DFT results

compound, symmetry, system, functional, remark, result
Mg2H2O3, P-3m1, -, vdW-DF-cx, without LO-TO splitting, highest optical phonon frequency at Γ 3655 cm⁻¹
Si4Ge3Sn, Pm, -, PET-OMAD-S (machine-learned potential), -, mean atomic volume 22.6 Å3/atom
ZrCs2Br5I, I4mm, -, r²SCAN, -, E_f -1.98 eV/atom
Ba4SiGeTe8, Pm, -, PBEsol, doubtful, electron band mass 0.59 m_0
CaYPdAg, F-43m, -, TPSS, -, average DOS within approximately ±0.2 eV of the Fermi level 0.642 states/eV per atom; ⟨v_F⟩ 6.243 10⁵ m/s
CN, Pnnm, -0.5% uniaxial strain along [010], B3LYP, -, mean atomic volume 6.2 Å3/atom
Cd3SeC3, P-6m2, -, HISS, without LO-TO splitting, highest optical phonon frequency at Γ 1543 cm⁻¹
Ga3PSb2, I-4m2, at 0.5 GPa, M06-SX, -, calculated lowest direct bandgap 0.968 eV